Computed values

ωB97X-D3(BJ) gives gaseous ZnH(OSiMe3) (name: hydrido(trimethylsiloxo)zinc) a Zn-H distance (center to ligand) of 1.514 Å, a Zn-O distance of 1.764 Å and a H-Zn-O angle of 178 degrees.